DFT results

r2SCAN gives Sc2RhPt (P4/mmm) a frequency of the lowest Γ-point optical mode (negative values denote imaginary frequencies) of 93.90 cm^-1.
PBEsol predicts that LuTaS4 (C2/c) (uniaxial strain ∥ [001]: +1.5%, transverse dimensions constant) has a frequency of the lowest Γ-point optical mode (negative values denote imaginary frequencies) of 69.38 cm^-1.
SevenNet-0 (machine-learned potential) gives C15 LaRu2 (Fd-3m) a frequency of the lowest Γ-point optical mode (negative values denote imaginary frequencies) of -68.96 cm^-1.
LDA gives Heusler TiNi2Sn a frequency of the lowest Γ-point optical mode (negative values denote imaginary frequencies) of 112.3 cm^-1.